Calculated properties

CeSi2 in P6/mmm; BEEF-vdW; theoretical density 5.48 g/cm3; Fermi-level density of states 1.18 per eV per atom [experiment: CeSi2 (I41/amd): density = 5.41 g/cm³]